[r2SCAN with a full core hole] amorphous InGaZnO_x (In/Ga/Zn molar ratio 1/2/1), O atom (neighbours Ga at 1.84 Å (which has 4 O), Ga at 1.92 Å (4 O), Zn at 2.03 Å (4 O); 2.14 Å from the defect) at an O vacancy (charge 0; the missing O was bonded to 1 In, 2 Ga and 1 Zn; nearest metals Ga at 1.6 Å, In at 1.7 Å, Ga at 2.1 Å, Zn at 2.5 Å and Zn at 3.6 Å), smeared by 1 eV, energy axis anchored to the peak position measured for ZnO (remark: such values missed their lab check; a learned potential made the glass): onset of the O K-edge absorption (where the cross-section reaches 0.25 Mb) = 531.61 eV, centroid of the O K-edge absorption (over 528 to 548 eV) = 538.92 eV, peak energy of the O K-edge absorption (1st of 3 peaks) = 533.0 eV, peak energy of the O K-edge absorption (2nd of 3 peaks) = 537.2 eV, peak energy of the O K-edge absorption (3rd of 3 peaks) = 543.8 eV
[hybrid DFT (HSE06)] β-Si3N4 in P63/m, Si on N's site next to a vacancy of N, on the N site with 3 Si neighbours at a mean 1.73 Å and the N site with 3 Si neighbours at a mean 1.74 Å, net spin 1 μB at charge +1 and 0 μB at charge 0, in a metastable form at charge 0 (remark: such values missed their lab check): relaxation energy (charge +1, from the geometry of charge 0) = 0.90 eV, Huang Rhys factor (charge +1, from the geometry of charge 0) = 16, effective phonon energy (charge +1, along the +1/0 configuration coordinate) = 50 meV, relaxation energy (charge 0, from the geometry of charge +1) = 0.94 eV, Huang Rhys factor (charge 0, from the geometry of charge +1) = 15, effective phonon energy (charge 0, along the +1/0 configuration coordinate) = 54 meV
[DFT (r2SCAN)] BN in F-43m, O on N's site, charge +1, atom: B with 3 N at 1.53 Å and 1 O at 1.65 Å, 1.6 Å from the defect: Bader charge of B (ground state) = 2.23 e, change in the Bader charge of B (from the perfect crystal) = 0.04 e
[rev-vdW-DF2//r2SCAN+rVV10] Si₂Cl₆ adsorbed on bare bixbyite-structured In₂O₃(111), coverage 0.56 per nm², reacted: split into SiOCl3 (with O from the surface, unbound), Cl (on In) and SiCl2 (on O), 1 Si-Si and 1 Si-Cl bonds opened (remark: not checked against measurements; electrons probably enter the slab's conduction band, so it's sensitive to the cell and method; other products may be lower): reactive adsorption energy from the gas (negative if exothermic) = -4.87 eV
[transition-state theory on HSE06-D3(BJ)//r2SCAN+rVV10] non-crystalline Al₂O₃ with 7.2 surface OH groups per square nanometer, MoO2Cl2 adsorbed on a full inhibitor layer of chlorotrimethylsilane (bound by SiMe3Cl + H* → SiC3H9* + HCl; 2.7 per nm²), surface cell area 1.11 nm², p = 10 Pa (remark: not checked against measurements; one patch of a glass that a learned potential made; the slab has a lower form; with estimated vibrations): log10 of the equilibrium fractional coverage by the intact molecule, ignoring reactions (400 °C) = -8.7
[r2SCAN + spin-orbit coupling + Boltzmann transport] CsCl-type LiAg in Pm-3m (remark: the same calculation in r2SCAN missed its lab check): electron mean free path at 295 K, as ρλ over the phonon-limited resistivity = 12.8 nm, current-weighted electron mean free path at 295 K = 14.2 nm
[CCSD(T)//ωB97X-D3(BJ)] gas-phase HfHF₃ fragmenting into HfHF₂ and atomic fluorine (remark: not checked against measurements): bond dissociation energy at 0 K = 7.15 eV
[rev-vdW-DF2] surface-bound SiH₃SiH on silicon-terminated Mo₃Si(110) (remark: an adsorbate has partly split): shortest bond from adsorbate Si to surface Si = 2.35 Å, shortest bond from adsorbate Si to surface Mo = 2.47 Å, shortest bond from adsorbate H to surface Mo = 1.83 Å, longest Si-H bond length within the adsorbate = 1.70 Å, Si-Si bond length within the adsorbate = 2.72 Å